DFT results

According to rev-vdW-DF2//r2SCAN+rVV10, the reaction Si2H6 → SiH2(SiH3)* + H* on unpassivated, adsorbate-free p(2x2) Si(100) with asymmetric surface dimers (simulation cell cross-section 1.18 nm²) (remark: not checked against measurements) has an energy of the adsorbed products relative to the separated reactants of -2.01 eV.
According to transition-state theory on ωB97M-V//r2SCAN+rVV10, the reaction O-H* + Hf(OiPr)4 → O-Hf(OiPr)3* + iPrOH (Hf(OiPr)4 = tetraisopropoxohafnium) on a-Al$_{2}$O$_{3}$ with a surface OH coverage of 7.2 per nm² (cell footprint 2.22 nm², gas pressure set to 10 Pa) (remark: not checked against measurements; an upper limit; one patch of a glass that a learned potential made; the slab has a lower form) has an Arrhenius activation energy for desorption of the gaseous product at 250 °C of 0.68 eV and a decadic logarithm of the rate constant for release of the gaseous product from the surface in s⁻¹ at 250 °C of 11.4.
According to DFT (r2SCAN), a Pb dopant on a Hf site in monoclinic HfO$_{2}$ in P2$_{1}$/c, No. 14 (M$_{tot}$ = 0 μ_B at q = 0, M$_{tot}$ = 1 μ_B at q = -1) (remark: one charge is never the lowest (negative U); the host also self-traps holes; such barriers missed their lab check, and real ones can be far lower) has a hole capture barrier E$_{b}$ (classical, CCD, initial charge state q = -1) of 0.69 eV and an E$_{b}$ (Marcus), hole capture, q = -1 of 0.53 eV.
At the CCSD(T)//ωB97X-D3(BJ) level, the gas-phase silylation SiHCl3 + SiHCl3 → Si2Cl6 + H2 (remark: not checked against measurements) shows an enthalpy of reaction at 298 K of 18.6 kJ/mol.
According to a collision-limit estimate on ωB97M-V//PBE0-D3(BJ) with Lindemann falloff, the gas-phase reaction SiBr2(CH3)2 → SiBr2CH3 + CH3 (remark: not checked against measurements) has a common logarithm of an upper bound to k in s⁻¹ at 300 °C, N$_{2}$ bath gas at 100 Pa of -16.6.
At the DFT (r2SCAN) level, tetragonal (P42/nmc) Hf0.5Zr0.5O2 with Ca on 3.12% of the cation sites and compensating vacancies on 1.56% of the O sites (clamped to the polar phase's (111) plane at +1% biaxial strain, in its own lowest orientation, one quasi-random Zr16Hf15CaO63 cell) (remark: not checked against measurements) shows a short lattice constant of the pseudocubic cell of 5.095 angstrom, a middle pseudocubic lattice parameter of 5.098 angstrom and a longest pseudocubic lattice constant of 5.226 angstrom.
According to hybrid DFT (HSE06), H interstitial in amorphous In-Ga-Zn-O (In:Ga:Zn = 5:1:3) (average over sites) (remark: a learned potential made the glass; not checked against measurements; the RPA puts such levels lower in energy; some of its traps are shallow in r2SCAN, and may ionise in a larger cell) has a charge-state transition level (+/-) under the CBM of -0.95 eV and an E$_{C}$ − ε(+1/-1) after any downhill hop in each charge state of -0.98 eV.
According to transition-state theory on HSE06-D3(BJ)//r2SCAN+rVV10, bis(ethylcyclopentadienyl)ruthenium adsorbed on a full inhibitor layer of trimethoxy(propyl)silane (bound by Si(nPr)(OMe)3 + H* → SiC5H13O2* + CH4O; 1.6 per nm²), less one molecule per cell, on a-Ta$_{2}$O$_{5}$ with a surface OH coverage of 4.7 per nm² (cell footprint 1.27 nm², gas pressure set to 10 Pa) (remark: not checked against measurements; one patch of a glass that a learned potential made; the slab has a lower form; with estimated vibrations) has a log₁₀ of the equilibrium fractional surface coverage of the undissociated molecule at 250 °C, reactions excluded of -2.8.
According to harmonic transition-state theory on rev-vdW-DF2, the surface step SiH$_{3}$OC(CF$_{3}$)(CHC(CF$_{3}$)(O))* → SiH$_{2}$OC(CF$_{3}$)(CHC(CF$_{3}$)(O))* + H* on the Ir(111) surface (remark: this method missed its lab check on barriers; the path may rise further; it probably has a faster way to split; only an estimate, as no saddle converged) has a log10 of the forward rate constant in s⁻¹ at 200 °C of 11.6, a log10 of the forward rate constant in s⁻¹ at 300 °C of 11.8, a log10 of the forward rate constant in s⁻¹ at 400 °C of 12.0 and a log10 of the reactive sticking coefficient at 300 °C of -4.5.
At the r2SCAN + Boltzmann transport with a constant mean free path level, Ni$_{5}$Ge$_{3}$ in C2/c, No. 15 (r2SCAN-optimized geometry, lattice parameters a > b > c) (remark: not checked against measurements) shows a transverse Lorentz-force magnetoresistance Δρ/ρ (mean over three axes, B × MFP = 100 T nm) of 4.2 %, a transverse Lorentz-force magnetoresistance Δρ/ρ (mean over three axes, B × MFP = 1000 T nm) of 88 %, a longitudinal orbital magnetoresistance Δρ/ρ at Bℓ = 100 T nm, averaged over three axes of 2.1 % and a longitudinal orbital magnetoresistance Δρ/ρ at Bℓ = 1000 T nm, averaged over three axes of 36 %.
At the r2SCAN with HSE06 band edges level, an As dopant on a N site in ordered Ga$_{0.125}$Al$_{0.875}$N in Cm, No. 8 (ordered alloy, Wyckoff position 2a, neighbors: 3 Al + 1 Ga, mean distance 1.91 Å) (remark: a charge may not be stable; an unsure finite-size correction; may be too deep; the host's gap may be too narrow) shows a charge-state transition level (6+/2+) referenced to the VBM of 0.16 eV and a charge-state transition level (6+/2+) under the CBM of 5.07 eV.
At the transition-state theory on r2SCAN+rVV10 level, the reaction HfCp(NMe2)3 → Hf(C5H5)(NMe2)2* + NMe2* (HfCp(NMe2)3 = (cyclopentadienyl)tris(dimethylamido)hafnium) at a full inhibitor layer of butylphosphonic acid (bound by BuPO3H2 → PC4H10O3* + ½ H2; 5.4 per nm²) on clean (110) facet of W (cell footprint 1.48 nm², gas pressure set to 10 Pa) (remark: not checked against measurements; a surface atom is drawn up, over an unknown barrier; from a constrained structure, not a true saddle; the final products' energy is unknown; with estimated vibrations) shows a log10 of the site-normalized net reaction rate in s⁻¹ at 150 °C, with competing channels neglected of -120.4, a log10 of the site-normalized net reaction rate in s⁻¹ at 250 °C, with competing channels neglected of -98.8 and a log10 of the site-normalized net reaction rate in s⁻¹ at 350 °C, with competing channels neglected of -84.0.
According to DFT (r2SCAN), interstitial H in amorphous InGaZnO4 (cooled at 3 K/ps) (mean over samples) (remark: a learned potential made the glass; not checked against measurements; the RPA puts such levels lower in energy) has an E$_{c}$ − E(+1/-1) between the ground-state sites of the two charge states (q = -1: hydride only) of -1.04 eV.
At the RPBE on r2SCAN geometries level, Si on W's site in WC in P-6m2 (rich limits set by the pure elements or spontaneous vacancies, ignoring other compounds) (remark: not checked against measurements) shows a Si impurity formation energy in the W-rich limit, referenced to bulk Si of 4.19 eV and a Si impurity formation energy in the C-rich limit, referenced to bulk Si of 3.79 eV.
According to r2SCAN+rVV10//rev-vdW-DF2, the CCHCO/Ru(0001) adsorption system (remark: the same calculation in rev-vdW-DF2 missed its lab check) has a formation energy E$_{f}$ with respect to gaseous CH$_{4}$, H$_{2}$O and H$_{2}$ of 3.43 eV.
According to DFT-PBEsol, AlN (wurtzite), Ca content 4.17% and Ge content 4.17% of cation sites (stress-free, Al$_{44}$Ca$_{2}$Ge$_{2}$N$_{48}$ SQS supercell, one configuration) has a longitudinal wave velocity along the c axis at constant electric displacement of 10.31 km s⁻¹.
According to DFT (LDA), RP Ca$_{2}$ZrO$_{4}$ (stress-free, space group Pbca, the ideal Ruddlesden-Popper cell's axes a ≤ b) (remark: not checked against measurements) has an average cation–anion–cation bond angle between linked octahedra of 145.8 degrees and a max. cell-angle deviation from 90° of 1.6 degrees.
At the r2SCAN+rVV10//rev-vdW-DF2 level, SiH$_{2}$CH$_{3}$(ads) → CH$_{3}$(ads) + SiH$_{2}$(ads) on HfSi(210) (Si termination, cell axes b < c < a) (remark: not checked against measurements) shows a reaction energy with each species adsorbed separately of 0.71 eV.
According to r2SCAN+rVV10, the reaction Hf(NMe2)4 → Hf(NMe2)3* + NMe2* (Hf(NMe2)4 = tetrakis(dimethylamido)hafnium) at a full inhibitor layer of methanethiol (bound by MeSH → CH3S* + ½ H2; 6.1 per nm²) on clean (111) facet of Cu (simulation cell cross-section 1.48 nm²) (remark: a surface atom is drawn up, over an unknown barrier; an unconfirmed saddle) has a Bader net atomic charge of the reacting Cu at the saddle point of 0.62 e, a Bader net atomic charge of the reacting Hf at the saddle point of 2.29 e and a Bader net atomic charge of the reacting N at the saddle point of -1.21 e.
At the r2SCAN+rVV10 level, a W atom (bonded to 6 F, and to N of the surface) of intact adsorbed WF6 on clean (10$\bar{1}$0)-oriented AlN surface (areal coverage of 1.08 per square nanometer) (remark: partly dissociated, with a bond stretched by over 18%; at best metastable, as a reacted form is lower) shows a minimum W–F bond length of 1.82 angstrom, a longest W–F bond length of 2.20 angstrom, a W–N(surf) bond length of 1.86 angstrom and a Δz above the uppermost heavy atom of the adsorbate-free surface of 2.0 angstrom.
According to RPBE on r2SCAN geometries, migration of the W interstitial in V$_{2}$N in P$\bar{3}$1m, No. 162 (remark: not checked against measurements) has an energy of the true interstitial relative to the lowest-energy configuration, in which it occupies a host site of 0.53 eV.
At the DFT (r2SCAN) level, a Ga atom (bonded to 4 O; 3.91 Å from the defect) at an O vacancy (charge +2; the missing O was bonded to 2 In and 2 Zn; nearest metals In at 2.0 Å, In at 2.2 Å, Zn at 2.7 Å, Zn at 3.2 Å and Zn at 3.7 Å) in non-crystalline In–Ga–Zn oxide with [In]:[Ga]:[Zn] = 1:3:2 (remark: such values missed their lab check; a learned potential made the glass) shows a gallium-71 quadrupolar coupling C_Q of 14.6 MHz and an asymmetry parameter of the nuclear quadrupole interaction of 0.30.
At the HSE06-D3(BJ)//r2SCAN+rVV10 level, the etch step (*O)3Si(OCH3) + HF(g) → (*O)3SiF + CH3OH(g) (HF replacing OCH3) on α-cristobalite SiO$_{2}$(101) at a single-silanol coverage of 4.9 groups/nm² (supercell cross-section 1.63 nm²) shows a theoretical thin-slab bandgap (before the etch step, surface states included) of 7.31 eV, an E$_{HOMO}$ (slab, before reaction, vs. vacuum) of -8.57 eV, a vacuum-aligned LUMO level of the starting slab of -1.26 eV, a theoretical E$_{g}$ of the thin slab at the TS, surface states included of 7.60 eV, a theoretical thin-slab band gap including surface states after the reaction step and removal of any gaseous product of 7.76 eV and a top of the slab's occupied states relative to vacuum at the end of the step, with any evolved gas removed of -9.17 eV.
At the r2SCAN-D4/SMD//B3LYP-D4 level, the aqueous cleavage of the Ge-O bond of Ge(OH)3-OSiH3 (a cluster model of SiGe's oxide) by HF2⁻ with NH4⁺ (3 more waters included explicitly, 1 mol dm⁻³ etchant with its components already associated, proceeds associatively) (remark: this method missed its lab check; in ωB97M-V/SMD it lies below a neighboring minimum, so is no barrier from that side) shows a Gibbs free energy of the second transition state (H transfer) relative to the separated reactants at 25 °C of 3.8 kJ/mol.
According to r2SCAN+rVV10, the antipolar Pbca phase of ZrO$_{2}$ with 12.5% cation-site Al and 6.25% anion-site F substitution (stress-free, Zr$_{28}$Al$_{4}$O$_{60}$F$_{4}$ SQS supercell, one configuration) (remark: not checked against measurements; the polar phase is strongly distorted; a more distorted form of the stress-free polar phase is lower) has an E − E_Pca2_1 of 11.3 meV per formula unit.
According to scalar-relativistic r2SCAN, the manganese–xenon neutral-atom pair in isolation (lowest electronic state found, head-on collision, vs. center-of-mass energy) (remark: not checked against measurements) has a closest-approach distance at 1 eV of 2.500 angstrom, a closest-approach distance at 3 eV of 2.104 angstrom, a closest-approach distance at 10 eV of 1.750 angstrom, a closest-approach distance at 30 eV of 1.439 angstrom, a closest-approach distance at 100 eV of 1.127 angstrom and a closest-approach distance at 300 eV of 0.872 angstrom.
At the RPBE level, TaAl$_{3}$ in I4/mmm, No. 139 (D022 structure, in tension along [001], other stresses relaxed) (remark: past the first instability in r2SCAN) shows a true tensile stress at 17.5% strain of 26.6 GPa, a true tensile stress at 20% strain of 27.6 GPa, a true tensile stress at 22.5% strain of 28.1 GPa, a true tensile stress at 25% strain of 28.2 GPa, a true tensile stress at 27.5% strain of 27.9 GPa and a true tensile stress at 30% strain of 27.3 GPa.
According to ωB97M-V//ωB97X-D3(BJ), the gas-phase dissociation SnF4(SMe2)⁻ → SnF4⁻ + Me2S (remark: not checked against measurements) has a reaction energy for dissociation at 0 K of 0.32 eV.
At the hybrid DFT (HSE06) level, a Si dangling bond (backed by two Si and one Ge, a centre of the Pb family) near the interface of SiO$_{2}$ on Si$_{0.75}$Ge$_{0.25}$(001) coherently strained to Si (0.9 Å into the Si0.75Ge0.25 from interface 1, total charge 0, reaction: Si-H + H2O → Si-OH + H2) (remark: one path at one site in one model; an end point may not be fully relaxed; the reactants have a lower arrangement; not checked against measurements) shows a forward energy barrier of 1.42 eV and a reaction energy ΔE$_{r}$ (E$_{FS}$ − E$_{IS}$) of -0.37 eV.
At the harmonic transition-state theory on RPBE//rev-vdW-DF2 level, the reaction NH3* + O* → NH2* + OH* on Mo(321) shows a log10 of the reverse rate coefficient in s⁻¹ per surface site at 300 °C, for unit coverages of the reacting species of 3.2.
At the rev-vdW-DF2 level, the Al(N(CH$_{3}$)$_{2}$)2Br surface species on the Al-terminated (110) facet of γ-phase TiAl shows an adsorption-induced change in zero-point energy of 0.05 eV, a net QTAIM charge on the adsorbate of -1.08 e, a ΔΦ upon adsorption (1 adsorbate per 1.37 nm²) of -0.26 eV and an ω$_{max}$ of the adsorbate (harmonic) of 3012 cm-1.
At the PBE0-D3(BJ)//ωB97X-D3(BJ) level, gaseous InCl2(NSi2H6) (name: dichloro(disilylamido)indium) (remark: not checked against measurements) shows a vertical IP of 9.61 eV, a vertical first electron affinity of 0.93 eV, an adiabatic electron affinity EA_ad of 2.29 eV and a first VDE of the corresponding monoanion of 3.41 eV.